Simulation summary

orthorhombic RuBr₂Cl₂ (Cmmm) by r2SCAN+rVV10 -> electron mass (along a) 1.5 m_e, electron mass (along c) 2.1 m_e, electron mass (along b) 4.5 m_e
monoclinic BaLaSb₂Se₆ (P2₁/c) by r2SCAN+rVV10 -> electron mass (at 6° from the normal to the bc plane) 0.20 m_e, electron mass (at 6° from c) 1.7 m_e, electron mass (along b) 12 m_e
Cs2KUTe4 (P2/m) by r2SCAN+rVV10 -> electron mass (along b) 1.2 m_e, electron mass (at 12° from [101]) 31 m_e
triclinic KZn(HPO₄)(H₂PO₄)·H₂O (P-1) by DFT-r2SCAN -> electron mass (at 24° from [1−11]) 0.50 m_e, electron mass (at 11° from c) 0.54 m_e, electron mass (at 13° from [110]) 0.58 m_e
monoclinic Ag₃GaS₃ (P2₁/c) by DFT-r2SCAN -> electron mass (at 13° from c) 0.17 m_e, electron mass (along b) 0.18 m_e, electron mass (at 13° from the normal to the bc plane) 0.25 m_e
orthorhombic Ra₂La₄CuPtO₁₀ (Cmmm) by DFT-r2SCAN -> electron mass (along b) 13 m_e
orthorhombic BaCa₂MoN₄ (Pmn2₁) by DFT-r2SCAN -> electron mass (along b) 1.3 m_e, electron mass (along c) 1.7 m_e, electron mass (along a) 5.3 m_e
orthorhombic CaCr₂S₄ (Imma) by DFT-r2SCAN -> electron mass (along b) 0.39 m_e, electron mass (along a) 0.44 m_e, electron mass (along c) 1.4 m_e
rhombohedral sodium hexachlorotitanate (R-3) by r2SCAN+rVV10 -> electron mass (in the ab plane) 7.3 m_e, electron mass (along c) 15 m_e
NaTlRaO3 (C2/c) by DFT-r2SCAN -> electron mass (along b) 0.30 m_e, electron mass (along c) 0.34 m_e, electron mass (normal to the bc plane) 0.37 m_e
hexagonal RbGe₃TaO₉ (P-6c2) by DFT-r2SCAN -> electron mass (in the ab plane) 0.78 m_e, electron mass (along c) 0.40 m_e
triclinic SrMgMn(PO₄)₂ (P-1) by r2SCAN+U -> electron mass (at 7° from a) 0.48 m_e, electron mass (at 15° from the normal to the ab plane) 0.50 m_e, electron mass (at 21° from b) 0.52 m_e
PdTcI6 (C2/m) by r2SCAN+rVV10 -> electron mass (along [101]) 0.59 m_e, electron mass (along b) 1.3 m_e, electron mass (at 2° from [10−1]) 11 m_e
trigonal TlTbMgBr₆ (P-31c) by r2SCAN+rVV10 -> electron mass (in the ab plane) 0.87 m_e, electron mass (along c) 1.9 m_e
Rb2BiMoO4(PO4) (Ibca) by DFT-r2SCAN -> electron mass (along a) 1.9 m_e, electron mass (along b) 4.8 m_e
BaZnO2 (Pna21) by DFT-r2SCAN -> electron mass (along a) 0.33 m_e, electron mass (along b) 0.40 m_e, electron mass (along c) 0.44 m_e
monoclinic RhSnS (P2₁/c) by DFT-r2SCAN -> electron mass (at 3° from c) 1.7 m_e, electron mass (across that direction) 2.6 m_e
orthorhombic barium disulfide (Immm) by r2SCAN+rVV10 -> electron mass (along a) 0.15 m_e, electron mass (along b) 0.82 m_e, electron mass (along c) 27 m_e
trigonal Sr₃Cu₂Cd₂As₄ (P-3m1) by DFT-r2SCAN -> electron mass (in the ab plane) 0.31 m_e, electron mass (along c) 0.46 m_e
triclinic C₂₀H₂₈NiS₆ (P-1) by r2SCAN+rVV10 -> electron mass (at 10° from the normal to the bc plane) 1.1 m_e, electron mass (at 2° from b) 6.8 m_e
monoclinic Sr₂LuOsO₆ (P2₁/c) by DFT-r2SCAN -> electron mass (along b) 0.54 m_e, electron mass (along a) 0.64 m_e
CsTiSe2 (C2/c) by r2SCAN+rVV10 -> electron mass (along c) 0.62 m_e
orthorhombic Rb₄BiF (Cmcm) by r2SCAN+rVV10 -> electron mass (along c) 0.15 m_e, electron mass (along a) 0.15 m_e, electron mass (along b) 0.16 m_e
rhombohedral K₃AgHf₃S₈ (R-3m) by DFT-r2SCAN -> electron mass (in the ab plane) 0.59 m_e, electron mass (along c) 2.1 m_e
monoclinic RbAgMnCl₆ (C2) by r2SCAN+U+rVV10 -> electron mass (along b) 7.2 m_e, electron mass (at 5° from the normal to the bc plane) 29 m_e
orthorhombic Sr₃MoN₄ (Pbca) by DFT-r2SCAN -> electron mass (along a) 0.83 m_e, electron mass (along c) 1.2 m_e, electron mass (along b) 4.2 m_e
orthorhombic Ba₃CrO₆ (Cmc2₁) by DFT-r2SCAN -> electron mass (along b) 15 m_e, electron mass (along a) 18 m_e, electron mass (along c) 28 m_e
trigonal Cu₂MgS₂ (P-3m1) by DFT-r2SCAN -> electron mass (in the ab plane) 0.23 m_e, electron mass (along c) 0.17 m_e
tetragonal C₁₀H₆Br₄Cl₂HgN₂ (P-4b2) by r2SCAN+rVV10 -> electron mass (in the ab plane) 1.9 m_e, electron mass (along c) 3.1 m_e
tetragonal CaAu₂F₈ (I422) by DFT-r2SCAN -> electron mass (in the ab plane) 4.5 m_e, electron mass (along c) 1.3 m_e
tetragonal RbK₂Zn₂F₇ (I4/mmm) by DFT-r2SCAN -> electron mass (in the ab plane) 0.49 m_e, electron mass (along c) 0.57 m_e
tetragonal Li₂BeGeS₄ (I-4) by DFT-r2SCAN -> electron mass (in the ab plane) 1.2 m_e, electron mass (along c) 0.66 m_e